Calculated properties

At the r2SCAN (Freysoldt) level, F on a 3-fold site in a 3 nm HfO2 film over a 1.4 nm SiO2 interfacial layer with a −0.2 V dipole layer shows an E_B of 0.000 eV, a common logarithm of the drift in threshold voltage in mV of -0.549, a log10 of the gate leakage current density in A/cm² of -3.86 and a log₁₀ of the random telegraph noise (RTN) in µV of 2.27.